Calculated properties

Crystal	Case	Theory	Remark	Areal density of Y(film)–Ta(electrode) contacts [per nm²]	d_min(Y_film–Ta_electrode) [angstrom]	Average Y(film)–Ta(electrode) contact distance [angstrom]
TaC/Al0.75Y0.25N/TaC stack in short circuit ((0001)-oriented wurtzite film, C-terminated (111) electrodes)	rock-salt TaC strained to fit a film 8 cation layers thick, ordered alloy with the less common cation in zigzag chains, sharp interfaces, single domain, polarized away from the interface in question	r2SCAN+rVV10	not checked against measurements; the electrode is strained by up to 6.2%	8.1	3.33	3.34